DFT (r2SCAN) predicts that MgZrSb in Pnma has a crystal density of 5.55 g/cm3, a signed distance to the hull of all other phases (positive above) of 246 meV/atom, an E_coh per atom of 3.70 eV per atom and a D(E_F) of 0.42 per eV per atom.
linear response in r2SCAN gives PrB4 in P4/mbm an electron-phonon interaction constant λ of 0.17.